DFT results

r²SCAN run on Rh2GaB2 in I4/mmm finished: EFG Vzz (Rh) = -3.43 ×10²¹ V/m², ηQ(Rh) = 0.00, EFG Vzz (Ga) = 2.02 ×10²¹ V/m², ηQ(Ga) = 0.00, absolute value of eQV_zz/h at the gallium nucleus = 8.34 MHz, highest-frequency Ga NQR line = 4.17 MHz
r²SCAN run on Ta2Nb10InSn3 in Pmmm finished: density of states at the Fermi level with spin-orbit coupling = 1.30 per eV per atom
r²SCAN+rVV10 run on TlCdTeCl in P3m1 finished: formation energy = -0.80 eV/atom
r²SCAN run on Rh5SnSi in P4/mmm finished: number of 3p electrons per silicon atom in filled states = 2.7, barycentre of the filled part of the Si 3p band referenced to the Fermi energy = -4.24 eV
r²SCAN run on MgAg5 in R32 finished: hyperbolic bandwidth = 0.00 eV, ⟨ε2^inter⟩ (800–2500 nm) = 17
r²SCAN run on TiCrAlC in P6_3mc finished: average Bader charge of Ti = 1.40 e, average Bader charge of Cr = 0.68 e, average Bader charge of Al = -0.31 e, average Bader charge of C = -1.77 e
r²SCAN run on NaNdGa4S8 in Fddd finished: formation energy = -1.22 eV/atom
r²SCAN+rVV10 run on BaPtAuBiSb in P21/m finished: color coordinate L* = 72, a* = 4, b* = -1, C* = 5
r²SCAN run on Ba3In2PuO9 in P-3m1 finished: conduction-band effective mass parallel to the ab plane = 20 m₀, conduction-band effective mass along c = 20 m₀
r²SCAN+rVV10 run on CsCd4P3 in P4/mmm finished: formation energy = -0.29 eV/atom
r²SCAN run on TiTaNb2 in P4/mmm finished: hyperbolic bandwidth = 0.00 eV, ⟨ε2^inter⟩ (800–2500 nm) = 32
r²SCAN+U run on PbFeO4 in P2/c finished: magnetic moment = 0.00 μ_B/atom
r²SCAN run on AgAu4Ga2 in C2/m finished: ratio of absorption cross-section to particle volume for a small sphere suspended in water at wavelengths of 400 to 700 nm = 15 μm²/μm³, ratio of absorption cross-section to particle volume for a small sphere suspended in water at wavelengths of 700 to 1350 nm = 3.0 μm²/μm³
r²SCAN+U run on EuAu2 in Imma finished: mean local plus induced spin moment per Eu atom = 7.12 Bohr magnetons
r²SCAN run on Sr2CaPd8Pt in R-3m (remark: metallic, and in good metals electrons carry most of the heat) finished: B/G ratio = 2.80, longitudinal wave velocity = 4.25 km s⁻¹, speed of sound (transverse waves) = 2.09 km s⁻¹, mean sound speed = 2.35 km s⁻¹, θ_Debye = 262 K, minimum phonon thermal conductivity = 0.66 W/m·K
r²SCAN+rVV10 run on C18H28Cl2F10P2Pd in P-1 finished: convex hull distance ΔE_hull = 219 meV per atom, crystal binding energy relative to isolated atoms = 4.24 eV/atom, volumetric mass density = 1.84 g/cm³